We ran PBE0-D3(BJ)//ωB97X-D3(BJ) on gaseous PtBr(CO) (name: bromo(carbonyl)platinum) (remark: not checked against measurements) and found that its vertical ionisation energy (VIE) is 9.67 eV, its adiabatic ionization energy is 9.63 eV and its vertical electron detachment energy of the anion is 3.62 eV.
When gaseous SnClI3 (name: chlorotriiodotin) is calculated with B2GP-PLYP-D3(BJ)//ωB97X-D3(BJ) (remark: not checked against measurements), the vertical ionisation energy (VIE) is 9.75 eV, the adiabatic ionization energy is 9.31 eV and the EA (adiabatic) is 2.74 eV.
We ran PBE0-D3(BJ)//ωB97X-D3(BJ) on gaseous NMe3 (name: trimethylamine) and found that its vertical ionisation energy (VIE) is 8.29 eV and its adiabatic ionization energy is 7.56 eV.
When gaseous InH(NH2)2 (name: diamidohydridoindium) is calculated with r²SCAN-D4//ωB97X-D3(BJ) (remark: not checked against measurements), the vertical ionisation energy (VIE) is 8.36 eV, the adiabatic ionization energy is 8.19 eV, the EA (adiabatic) is 0.46 eV and the vertical electron detachment energy of the anion is 1.13 eV.
When gaseous BiOCl (name: chlorooxobismuth) is calculated with CCSD(T)//ωB97X-D3(BJ) (remark: not checked against measurements), the vertical ionisation energy (VIE) is 10.17 eV, the adiabatic ionization energy is 9.75 eV, the vertical electron affinity is 1.65 eV, the EA (adiabatic) is 1.99 eV and the vertical electron detachment energy of the anion is 2.01 eV.
We ran r²SCAN-D4//ωB97X-D3(BJ) on gaseous MoO(OMe)2 (name: dimethoxooxomolybdenum) (remark: not checked against measurements; a ground state's spin is unsure) and found that its vertical ionisation energy (VIE) is 6.91 eV, its adiabatic ionization energy is 6.84 eV, its vertical electron affinity is 0.31 eV and its EA (adiabatic) is 1.04 eV.
When gaseous Ni(CO)3(SMe2) (name: tricarbonyl(dimethyl sulfide)nickel) is calculated with PBE0-D3(BJ)//ωB97X-D3(BJ) (remark: not checked against measurements; the double hybrid and the other functionals disagree), the vertical ionisation energy (VIE) is 7.48 eV, the adiabatic ionization energy is 7.04 eV and the electron affinity (adiabatic, anion in loosely held pieces) is 0.64 eV.
We ran r²SCAN-D4//ωB97X-D3(BJ) on gaseous Rh(allyl)(CO) (name: (allyl)(carbonyl)rhodium) (remark: not checked against measurements) and found that its vertical ionisation energy (VIE) is 7.64 eV, its adiabatic ionization energy is 7.53 eV, its vertical electron affinity is 0.76 eV, its EA (adiabatic) is 1.03 eV and its vertical electron detachment energy of the anion is 1.20 eV.